DFT results

Formula & Symmetry & Case & Method & Vacuum work function [eV] \\
\hline
intermetallic BaZn13(111) surface & #226 & 3 Zn termination above 3 Zn and Zn & r²SCAN & 4.04 \\